Simulation summary

LC-ωPBE-D3(BJ)/SMD//B3LYP-D4 with no outer waters predicts that the aqueous equilibrium [Hf(OH)4(H2O)2] + C7H5NO4 ⇌ [Hf(C7H3NO4)(OH)2(H2O)2] + 2 H2O (ligand, in any protonation state: dipicolinate) (remark: not checked against measurements, and ωB97M-V/SMD's mean absolute error on binding constants is 9.3 log units) has a common logarithm of the reaction equilibrium constant at 25 °C of 20.2. r2SCAN-D4/SMD//B3LYP-D4 with no outer waters gives the aqueous equilibrium [Sb(C2H4NO2)(OH)2(H2O)] + C2H5NO2 ⇌ [Sb(C2H4NO2)2(OH)(H2O)] + H2O (ligand, in any protonation state: glycinate) (remark: not checked against measurements, and ωB97M-V/SMD's mean absolute error on binding constants is 9.3 log units) a common logarithm of the reaction equilibrium constant at 25 °C of -1.0. r2SCAN-D4/SMD//B3LYP-D4 with no outer waters predicts that the aqueous 1:1 reaction between [TiO(OH)4]²⁻ and neutral C2H6O2 yielding [TiO(C2H4O2)(OH)2]²⁻ with loss of 2 H2O (ligand, in any protonation state: ethylene glycol) (remark: not checked against measurements, and ωB97M-V/SMD's mean absolute error on binding constants is 9.3 log units) has a common logarithm of the reaction equilibrium constant at 25 °C of 3.2. r2SCAN-D4/SMD//B3LYP-D4 with no outer waters predicts that the aqueous equilibrium [WO(OH)3(H2O)2] + C4H6O6 ⇌ [WO(C4H4O6)(OH)(H2O)] + 3 H2O (ligand, in any protonation state: L-tartrate) (remark: not checked against measurements, and ωB97M-V/SMD's mean absolute error on binding constants is 9.3 log units) has a common logarithm of the reaction equilibrium constant at 25 °C of 5.4. PBE0-D3(BJ)/SMD//B3LYP-D4 with 12 explicit outer waters gives the aqueous complexation of [Zr(C2H5NO2)(OH)2(H2O)4]²⁺ by C2H5NO2 yielding [Zr(C2H4NO2)(C2H5NO2)(OH)(H2O)3]²⁺ + 2 H2O (ligand, in any protonation state: glycinate) (remark: not checked against measurements, and ωB97M-V/SMD's mean absolute error on binding constants is 2.5 log units) a common logarithm of the reaction equilibrium constant at 25 °C of 6.6. ωB97M-V/C-PCM//B3LYP-D4 with no outer waters predicts that the reaction of [Zr(OH)4(H2O)2] with C5H2F6O2 in water to give [Zr(C5HF6O2)(OH)3(H2O)] and 2 H2O (ligand, in any protonation state: hexafluoroacetylacetonate) (remark: not checked against measurements, and ωB97M-V/SMD's mean absolute error on binding constants is 9.3 log units) has a common logarithm of the reaction equilibrium constant at 25 °C of 10.4. PBE0-D3(BJ)/SMD//B3LYP-D4 with no outer waters predicts that the aqueous-phase association [B(C2H4NO2)(OH)2] + C2H5NO2 ⇌ [B(C2H4NO2)(C2H5NO2)(OH)2] (ligand, in any protonation state: glycinate) (remark: not checked against measurements, and ωB97M-V/SMD's mean absolute error on binding constants is 9.3 log units) has a common logarithm of the reaction equilibrium constant at 25 °C of -5.5. PBE0-D3(BJ)/SMD//B3LYP-D4 with 12 explicit outer waters predicts that the solution equilibrium [Ge(H2SiO4)(OH)4]^2- + H4SiO4 <=> [Ge(H3SiO4)2(OH)4]^2- with water as the solvent (ligand, in any protonation state: silicate) (remark: not checked against measurements, and ωB97M-V/SMD's mean absolute error on binding constants is 2.5 log units) has a common logarithm of the reaction equilibrium constant at 25 °C of 0.5. r2SCAN-D4/SMD//B3LYP-D4 with 12 explicit outer waters gives the reaction of [Hf(OH)4(H2O)2] with C6H13NO4 in water to give [Hf(C6H10NO4)(OH)(H2O)2] and 3 H2O (ligand, in any protonation state: bicinate) (remark: not checked against measurements, and ωB97M-V/SMD's mean absolute error on binding constants is 2.5 log units) a common logarithm of the reaction equilibrium constant at 25 °C of 7.3. ωB97M-V/SMD//B3LYP-D4 with 12 explicit outer waters plus a DLPNO-CCSD(T) correction found without them predicts that the aqueous 1:1 reaction between [Ge(OH)6]²⁻ and neutral C7H6O3 yielding [Ge(C7H4O3)(OH)4]²⁻ with loss of 2 H2O (ligand, in any protonation state: salicylate) (remark: not checked against measurements, and ωB97M-V/SMD's mean absolute error on binding constants is 2.5 log units) has a common logarithm of the reaction equilibrium constant at 25 °C of 13.8. ωB97M-V/C-PCM//B3LYP-D4 with no outer waters gives the aqueous equilibrium [Hf(OH)4(H2O)2] + C5H9NO2 ⇌ [Hf(C5H9NO2)(OH)4(H2O)] + H2O (ligand, in any protonation state: L-prolinate) (remark: not checked against measurements, and ωB97M-V/SMD's mean absolute error on binding constants is 9.3 log units) a common logarithm of the reaction equilibrium constant at 25 °C of 5.1. ωB97M-V/SMD//B3LYP-D4 with no outer waters gives the aqueous speciation reaction [NbO(H2PO4)(OH)2(H2O)2] + H3PO4 = [NbO(H2PO4)2(OH)(H2O)2] + H2O (ligand, in any protonation state: phosphate) (remark: not checked against measurements, and ωB97M-V/SMD's mean absolute error on binding constants is 9.3 log units) a common logarithm of the reaction equilibrium constant at 25 °C of 6.1 and a standard reaction Gibbs energy at 25 °C of -35.0 kJ mol⁻¹.